Computed values

SCAN predicts that SeSnTe in P3m1, No. 156 (remark: doubtful: it includes the strain energy of another functional's geometry) has a formation energy per atom of -0.1 eV/atom.
SevenNet-0 (machine-learned potential) predicts that GeIn$_2$Pd$_3$ in R$\bar{3}$m, No. 166 has a formation energy per atom of -0.5 eV/atom.
DFT (r2SCAN) predicts that Fe$_2$MnNi$_2$Pt$_3$ in Cmmm, No. 65 (remark: doubtful: it includes the strain energy of another functional's geometry) has a formation energy per atom of -0.3 eV/atom.
DFT (LDA) predicts that AlCuSe$_4$Si in Ama2, No. 40 (remark: doubtful: it includes the strain energy of another functional's geometry) has a formation energy per atom of -0.4 eV/atom.
DFT (PBE) gives CrFeO$_3$ in R$\bar{3}$, No. 148 a formation energy per atom of -1.6 eV/atom.
DFT (r2SCAN) gives Hf$_2$O$_8$TiV in Pmmm, No. 47 (remark: doubtful: it includes the strain energy of another functional's geometry) a formation energy per atom of -3.4 eV/atom.
DFT (LDA) gives MoReS$_2$Se$_2$ in P3m1, No. 156 a formation energy per atom of -0.6 eV/atom.
DFT (PBE) gives Cd$_2$Se$_3$Zn in P3m1, No. 156 (remark: doubtful: it includes the strain energy of another functional's geometry) a formation energy per atom of -0.6 eV/atom.